First-principles data

DFT-PBE run on tetragonal Zn₂SSe (P-4m2, No. 115), (001) biaxial strain, ε = -3% finished: average volume per atom = 22 Å³/atom
DFT (LDA) run on tetragonal NbWSi₄ (P4/mmm, No. 123) finished: DOS within ~0.2 eV of EF = 0.235 states/eV per atom